Compound; Case; Theory; Remark; E_seg relative to a substitutional site in bulk Al (negative if bound) [eV]
Cu solute atom in the Σ9 (221)/[11̄0] symmetric tilt GB of face-centred cubic Al; one solute per 0.96 nm² of GB, occupying the Al site that is most compressed; DFT-r2SCAN; this method missed its lab check; 0.01